{"formula": "Ca3MgO4", "sg": "P4/mmm", "case": "neutral O vacancy (next to 2 Ca and 4 Mg), 32-atom cell", "xc": "r2SCAN", "mean outward shift of the defect site's first shell of neighbours [Å]": 0.042, "largest shift of a host atom [Å]": 0.086}
{"formula": "In3AlSb4", "sg": "P-1", "case": "neutral Sb vacancy (next to 2 Al and 4 In), 32-atom cell", "xc": "r2SCAN", "mean outward shift of the defect site's first shell of neighbours [Å]": 0.227, "largest shift of a host atom [Å]": 0.318}
{"formula": "Sn4GeTe5", "sg": "C2/m", "case": "neutral Sn on the Te site (Sn_Te) (site 2 of 3), 30-atom simulation cell", "xc": "r2SCAN", "mean outward shift of the defect site's first shell of neighbours [Å]": -0.155}
{"formula": "Hf2ZrCo9", "sg": "C2/m", "case": "neutral Hf vacancy (V_Hf), 36-atom simulation cell", "xc": "PBEsol", "mean outward shift of the defect site's first shell of neighbours [Å]": -0.033, "largest shift of a host atom [Å]": 0.268}
{"formula": "Ru3CuAl4", "sg": "P4/mmm", "case": "neutral Ru vacancy (V_Ru) (site 1 of 3), 32-atom simulation cell", "xc": "r2SCAN", "mean outward shift of the defect site's first shell of neighbours [Å]": 0.007, "largest shift of a host atom [Å]": 0.063}
{"formula": "W2GaSi3", "sg": "P4mm", "case": "neutral W vacancy (V_W) (next to 4 Ga and 6 Si), 24-atom simulation cell", "xc": "r2SCAN", "mean outward shift of the defect site's first shell of neighbours [Å]": -0.048, "largest shift of a host atom [Å]": 0.165}
{"formula": "HfTi2TaN4", "sg": "Pmm2", "case": "neutral Hf vacancy (V_Hf), 32-atom simulation cell", "xc": "r2SCAN", "mean outward shift of the defect site's first shell of neighbours [Å]": 0.066, "largest shift of a host atom [Å]": 0.084}
{"formula": "CaCuO2", "sg": "Cmmm", "case": "neutral Cu vacancy (V_Cu) (4-fold site), 32-atom simulation cell", "xc": "r2SCAN", "mean outward shift of the defect site's first shell of neighbours [Å]": 0.692, "largest shift of a host atom [Å]": 0.732}
{"formula": "In2Ga2PAs3", "sg": "Pm", "case": "neutral In vacancy (site 3 of 4), 32-atom cell", "xc": "r2SCAN", "mean outward shift of the defect site's first shell of neighbours [Å]": -0.194, "largest shift of a host atom [Å]": 0.245}
{"formula": "Pt8Sb", "sg": "I4/mmm", "case": "neutral Pt vacancy (V_Pt) (next to 11 Pt and 1 Sb), 27-atom simulation cell", "xc": "r2SCAN", "mean outward shift of the defect site's first shell of neighbours [Å]": -0.064, "largest shift of a host atom [Å]": 0.146}
{"formula": "Sn2SSe3", "sg": "P3m1", "case": "neutral Sn-on-S antisite (site 1 of 2), 36-atom cell", "xc": "r2SCAN+D3(BJ)", "mean outward shift of the defect site's first shell of neighbours [Å]": 0.150, "largest shift of a host atom [Å]": 0.596}
{"formula": "Hf4SnAsN2", "sg": "P-6m2", "case": "neutral N vacancy (V_N), 32-atom simulation cell", "xc": "r2SCAN", "mean outward shift of the defect site's first shell of neighbours [Å]": 0.016, "largest shift of a host atom [Å]": 0.030}
{"formula": "LiTlCl4", "sg": "C2/m", "case": "neutral Cl vacancy (V_Cl) (next to 2 Li and 1 Tl), 36-atom simulation cell", "xc": "r2SCAN+D3(BJ)", "mean outward shift of the defect site's first shell of neighbours [Å]": 0.254, "largest shift of a host atom [Å]": 0.395}
{"formula": "Mn7Fe", "sg": "Fm-3m", "case": "neutral Mn vacancy (V_Mn) (next to 2 Fe and 10 Mn), 32-atom simulation cell", "xc": "PBEsol", "remark": "doubtful", "mean outward shift of the defect site's first shell of neighbours [Å]": -0.051, "largest shift of a host atom [Å]": 0.084}
{"formula": "TiNi7", "sg": "Fm-3m", "case": "neutral Ni vacancy (V_Ni) (next to 10 Ni and 2 Ti), 32-atom simulation cell", "xc": "r2SCAN", "mean outward shift of the defect site's first shell of neighbours [Å]": -0.033, "largest shift of a host atom [Å]": 0.160}
{"formula": "Ti3MoCo2Cu2", "sg": "P4mm", "case": "neutral Mo vacancy (V_Mo), 32-atom simulation cell", "xc": "PBEsol", "remark": "doubtful: the result may have an error that comes from the set-up or the analysis", "mean outward shift of the defect site's first shell of neighbours [Å]": -0.045}